Computed values

At the DFT-r2SCAN level, Sr5Ta4O15 in P-3c1 shows a u_rms of Sr along c at 298 K of 0.088 Å, an rms displacement of Sr perpendicular to c at 298 K of 0.083 Å, a u_rms of Ta along c at 298 K of 0.055 Å, an rms displacement of Ta perpendicular to c at 298 K of 0.056 Å, a u_rms of O along c at 298 K of 0.093 Å and an rms displacement of O perpendicular to c at 298 K of 0.089 Å. According to r2SCAN+rVV10, WO2F2 in Cmcm has a √⟨u_a²⟩ of F at 298 K of 0.117 Å, an rms displacement of F along the b axis at 298 K of 0.117 Å and a u_rms of F along c at 298 K of 0.094 Å. At the r2SCAN+rVV10 level, Sr4SbAsO in I4mm shows a u_rms of Sr along c at 298 K of 0.110 Å, an rms displacement of Sr perpendicular to c at 298 K of 0.110 Å, a u_rms of Sb along c at 298 K of 0.086 Å, an rms displacement of Sb perpendicular to c at 298 K of 0.100 Å, a u_rms of As along c at 298 K of 0.091 Å and an rms displacement of As perpendicular to c at 298 K of 0.105 Å. According to DFT-r2SCAN, ordered Sr0.75Ca0.25SnO3 in Pm has a √⟨u_a²⟩ of Sn at 298 K of 0.053 Å, an rms displacement of Sn along the b axis at 298 K of 0.053 Å, a u_rms of Sn along c at 298 K of 0.053 Å, a √⟨u_a²⟩ of O at 298 K of 0.083 Å, an rms displacement of O along the b axis at 298 K of 0.086 Å and a u_rms of O along c at 298 K of 0.087 Å. According to DFT-r2SCAN, ErCuS2 in Pnma has a √⟨u_a²⟩ of S at 298 K of 0.092 Å, an rms displacement of S along the b axis at 298 K of 0.088 Å and a u_rms of S along c at 298 K of 0.092 Å. At the r2SCAN+rVV10 level, Au3K3Sb2 in R-3m shows a u_rms of K along c at 298 K of 0.191 Å, an rms displacement of K perpendicular to c at 298 K of 0.162 Å, a u_rms of Au along c at 298 K of 0.170 Å, an rms displacement of Au perpendicular to c at 298 K of 0.158 Å, a u_rms of Sb along c at 298 K of 0.114 Å and an rms displacement of Sb perpendicular to c at 298 K of 0.136 Å. At the DFT-r2SCAN level, Ba7Cl2F12 in P-6 shows a u_rms of Ba along c at 298 K of 0.097 Å, an rms displacement of Ba perpendicular to c at 298 K of 0.094 Å, a u_rms of Cl along c at 298 K of 0.115 Å, an rms displacement of Cl perpendicular to c at 298 K of 0.123 Å, a u_rms of F along c at 298 K of 0.122 Å and an rms displacement of F perpendicular to c at 298 K of 0.121 Å. At the DFT-r2SCAN level, Sr3P14 in P21/c shows a √⟨u_a²⟩ of Sr at 298 K of 0.150 Å, an rms displacement of Sr along the b axis at 298 K of 0.140 Å, a u_rms of Sr along c at 298 K of 0.126 Å, a √⟨u_a²⟩ of P at 298 K of 0.123 Å, an rms displacement of P along the b axis at 298 K of 0.123 Å and a u_rms of P along c at 298 K of 0.132 Å. At the DFT-r2SCAN level, NiSc3C4 in Immm shows a √⟨u_a²⟩ of C at 298 K of 0.076 Å, an rms displacement of C along the b axis at 298 K of 0.060 Å and a u_rms of C along c at 298 K of 0.064 Å. According to DFT-r2SCAN, TiCuLa2S5 in Cmc21 has a √⟨u_a²⟩ of La at 298 K of 0.070 Å, an rms displacement of La along the b axis at 298 K of 0.088 Å, a u_rms of La along c at 298 K of 0.092 Å, a √⟨u_a²⟩ of Cu at 298 K of 0.111 Å, an rms displacement of Cu along the b axis at 298 K of 0.107 Å and a u_rms of Cu along c at 298 K of 0.100 Å. According to DFT-r2SCAN, CaGeS3O12 in R3c has a u_rms of O along c at 298 K of 0.119 Å and an rms displacement of O perpendicular to c at 298 K of 0.111 Å. According to r2SCAN+U, Fe14O15 in P-1 has a √⟨u_a²⟩ of Fe at 298 K of 0.074 Å, an rms displacement of Fe along the b axis at 298 K of 0.073 Å, a u_rms of Fe along c at 298 K of 0.074 Å, a √⟨u_a²⟩ of O at 298 K of 0.077 Å, an rms displacement of O along the b axis at 298 K of 0.076 Å and a u_rms of O along c at 298 K of 0.077 Å. According to DFT-r2SCAN, Sr2ZrO4 in Pbam has a √⟨u_a²⟩ of Sr at 298 K of 0.071 Å, an rms displacement of Sr along the b axis at 298 K of 0.086 Å, a u_rms of Sr along c at 298 K of 0.068 Å, a √⟨u_a²⟩ of Zr at 298 K of 0.073 Å, an rms displacement of Zr along the b axis at 298 K of 0.062 Å and a u_rms of Zr along c at 298 K of 0.066 Å. At the DFT-r2SCAN level, NASICON-type CdZr4P6O24 shows a u_rms of O along c at 298 K of 0.114 Å and an rms displacement of O perpendicular to c at 298 K of 0.113 Å. According to DFT-r2SCAN, RuAg2SrF8 in P2/m has a √⟨u_a²⟩ of Ag at 298 K of 0.172 Å, an rms displacement of Ag along the b axis at 298 K of 0.116 Å, a u_rms of Ag along c at 298 K of 0.119 Å, a √⟨u_a²⟩ of Sr at 298 K of 0.117 Å, an rms displacement of Sr along the b axis at 298 K of 0.096 Å and a u_rms of Sr along c at 298 K of 0.121 Å. At the r2SCAN+rVV10 level, Sb2Te2S in R-3m shows a u_rms of Sb along c at 298 K of 0.137 Å, an rms displacement of Sb perpendicular to c at 298 K of 0.117 Å, a u_rms of Te along c at 298 K of 0.113 Å, an rms displacement of Te perpendicular to c at 298 K of 0.111 Å, a u_rms of S along c at 298 K of 0.130 Å and an rms displacement of S perpendicular to c at 298 K of 0.138 Å. According to DFT-r2SCAN, IrPtCaO6 in P-31c has a u_rms of O along c at 298 K of 0.097 Å and an rms displacement of O perpendicular to c at 298 K of 0.082 Å. According to r2SCAN+rVV10, SnScAgSe4 in Imma has a √⟨u_a²⟩ of Ag at 298 K of 0.171 Å, an rms displacement of Ag along the b axis at 298 K of 0.129 Å, a u_rms of Ag along c at 298 K of 0.141 Å, a √⟨u_a²⟩ of Sc at 298 K of 0.126 Å, an rms displacement of Sc along the b axis at 298 K of 0.127 Å and a u_rms of Sc along c at 298 K of 0.133 Å. According to DFT-r2SCAN, Cu2SiSe2S in Cmc21 has a √⟨u_a²⟩ of Se at 298 K of 0.088 Å, an rms displacement of Se along the b axis at 298 K of 0.097 Å, a u_rms of Se along c at 298 K of 0.096 Å, a √⟨u_a²⟩ of S at 298 K of 0.099 Å, an rms displacement of S along the b axis at 298 K of 0.085 Å and a u_rms of S along c at 298 K of 0.084 Å. According to DFT-r2SCAN, ZnKB3O6 in P-1 has a √⟨u_a²⟩ of K at 298 K of 0.129 Å, an rms displacement of K along the b axis at 298 K of 0.114 Å, a u_rms of K along c at 298 K of 0.126 Å, a √⟨u_a²⟩ of Zn at 298 K of 0.103 Å, an rms displacement of Zn along the b axis at 298 K of 0.093 Å and a u_rms of Zn along c at 298 K of 0.090 Å. According to DFT-r2SCAN, KLiZnO2 in C2/m has a √⟨u_a²⟩ of Zn at 298 K of 0.082 Å, an rms displacement of Zn along the b axis at 298 K of 0.085 Å, a u_rms of Zn along c at 298 K of 0.085 Å, a √⟨u_a²⟩ of O at 298 K of 0.097 Å, an rms displacement of O along the b axis at 298 K of 0.085 Å and a u_rms of O along c at 298 K of 0.090 Å. According to DFT-r2SCAN, IrPtSrO6 in P312 has a u_rms of Sr along c at 298 K of 0.079 Å, an rms displacement of Sr perpendicular to c at 298 K of 0.093 Å, a u_rms of Pt along c at 298 K of 0.083 Å, an rms displacement of Pt perpendicular to c at 298 K of 0.061 Å, a u_rms of Ir along c at 298 K of 0.085 Å and an rms displacement of Ir perpendicular to c at 298 K of 0.061 Å. According to r2SCAN+U, CoSbAsO6 in P-31c has a u_rms of Co along c at 298 K of 0.077 Å, an rms displacement of Co perpendicular to c at 298 K of 0.071 Å, a u_rms of Sb along c at 298 K of 0.069 Å, an rms displacement of Sb perpendicular to c at 298 K of 0.052 Å, a u_rms of As along c at 298 K of 0.063 Å and an rms displacement of As perpendicular to c at 298 K of 0.053 Å. At the DFT-r2SCAN level, W2YLiO8 in P2/c shows a √⟨u_a²⟩ of W at 298 K of 0.073 Å, an rms displacement of W along the b axis at 298 K of 0.086 Å, a u_rms of W along c at 298 K of 0.078 Å, a √⟨u_a²⟩ of O at 298 K of 0.101 Å, an rms displacement of O along the b axis at 298 K of 0.112 Å and a u_rms of O along c at 298 K of 0.100 Å.